According to r2SCAN, substitutional F on the O site in amorphous In-Ga-O (In:Ga = 1:2) (at an O site originally bonded to Ga at 1.81 Å, Ga at 1.86 Å, In at 2.06 Å) (remark: a learned potential made the glass; not checked against measurements; one site in one model) has a Fermi level, counted upwards from the conduction band minimum, at which the ion takes two electrons and parts into a neutral O vacancy and a distant ion (charge +1) of 0.51 eV.
At the DD-PBE0 level, fluorine incorporated in place of oxygen in an amorphous oxide of In, Ga and Zn in the atomic ratio 10:1:1 (at an O site originally bonded to Ga at 1.84 Å, In at 2.04 Å, In at 2.14 Å) (remark: a learned potential made the glass; not checked against measurements; one site in one model) shows a Fermi level, counted upwards from the conduction band minimum, at which the ion takes two electrons and parts into a neutral O vacancy and a distant ion (charge +1) of 0.13 eV.
At the HSE06 level, chlorine incorporated in place of oxygen in an amorphous oxide of In, Ga and Zn in the atomic ratio 2:3:1 (at an O site originally bonded to Ga at 1.84 Å, Ga at 1.87 Å, In at 2.07 Å) (remark: a learned potential made the glass; not checked against measurements; one site in one model; includes a lasting rearrangement of the glass) shows a Fermi level, counted upwards from the conduction band minimum, at which the ion takes two electrons and parts into a neutral O vacancy and a distant ion (charge +1) of -0.03 eV.
According to HSE06 (relaxed in HSE06), substitutional Cl on the O site in amorphous Ga-Zn-O (Ga:Zn = 1:1) (at an O site originally bonded to Ga at 1.84 Å, Ga at 1.89 Å, Zn at 1.91 Å) (remark: a learned potential made the glass; not checked against measurements; one site in one model; includes a lasting rearrangement of the glass) has a Fermi level, counted upwards from the conduction band minimum, at which the ion takes two electrons and parts into a neutral O vacancy and a distant ion (charge +1) of 0.02 eV.
According to DD-PBE0, chlorine incorporated in place of oxygen in an amorphous oxide of In, Ga and Zn in the atomic ratio 1:1:2 (at an O site originally bonded to Zn at 1.94 Å, Zn at 2.00 Å, In at 2.12 Å, Ga at 2.14 Å) (remark: a learned potential made the glass; not checked against measurements; one site in one model; includes a lasting rearrangement of the glass) has a Fermi level, counted upwards from the conduction band minimum, at which the ion takes two electrons and parts into a neutral O vacancy and a distant ion (charge +1) of -0.08 eV.
At the HISS level, the F_O defect in melt-quenched amorphous InGaZnO₄ (quench rate: 3 K/ps) (at an O site originally bonded to Zn at 2.02 Å, In at 2.07 Å, Zn at 2.10 Å, In at 2.12 Å) (remark: a learned potential made the glass; not checked against measurements; one site in one model; includes a lasting rearrangement of the glass) shows a Fermi level, counted upwards from the conduction band minimum, at which the ion takes two electrons and parts into a neutral O vacancy and a distant ion (charge +1) of 0.40 eV.
At the HISS level, substitutional F on the O site in amorphous In-Zn-O (In:Zn = 2:1) (at an O site originally bonded to In at 2.04 Å, In at 2.05 Å, In at 2.11 Å) (remark: a learned potential made the glass; not checked against measurements; one site in one model) shows a Fermi level, counted upwards from the conduction band minimum, at which the ion takes two electrons and parts into a neutral O vacancy and a distant ion (charge +1) of 0.24 eV.
According to HSE06, F on O's site in amorphous In-Zn oxide (In:Zn = 5:1) (at an O site originally bonded to Zn at 1.90 Å, In at 2.09 Å, In at 2.22 Å) (remark: a learned potential made the glass; not checked against measurements; one site in one model) has a Fermi level, counted upwards from the conduction band minimum, at which the ion takes two electrons and parts into a neutral O vacancy and a distant ion (charge +1) of 1.82 eV.